* amorphous SiO2 with 4.1 OH per nm², surface O atom (bonded to Si, and to Hf of the adsorbate; 0.1 Å below the adsorbate-free surface's top heavy atom) beside the adsorbed product of the step O-H* + O-Hf(OMe)3* → (O)2Hf(OMe)2* + MeOH (earlier: Hf(OMe)4 monomer binds at O-H and loses OMe as MeOH), coverage 0.69 per nm²: r2SCAN+rVV10 (remark: one small patch, and a learned potential made the glass; the surface is metastable, as it has a lower form; the product may have lower forms) bond length O-Si 1.59 Å, bond length O-Hf (to the adsorbate) 1.97 Å